{"formula": "a free-standing (001) film of 6 cation layers cut from monoclinic (P21/c) ZrO2", "case": "2×1 cell, bare, doped with 2 La for Zr and 1 O vacancy per 54 Å² cell, dopants in the second cation layer", "xc": "one-shot HSE06 on r2SCAN+rVV10 orbitals and geometries", "remark": "the same calculation in r2SCAN+rVV10 missed its lab check; includes a lasting rearrangement of the host; the doped film is only metastable with the dopants in the middle", "segregation energy from the film's middle (negative if favorable) [eV per La]": -0.663}